the gas-phase dissociative electron attachment e⁻ + Rh(PF3)2 → Rh(PF3) + PF3⁻ by ωB97M-V//ωB97X-D3(BJ) (remark: not checked against measurements) => Eth (thermochemical, 0 K) 1.65 eV
gas-phase DI channel e⁻ + SnH₂(OH₂) → 2e⁻ + SnH(OH₂)⁺ + H by CCSD(T)//ωB97X-D3(BJ) (remark: not checked against measurements) => Eth (thermochemical, 0 K) 8.96 eV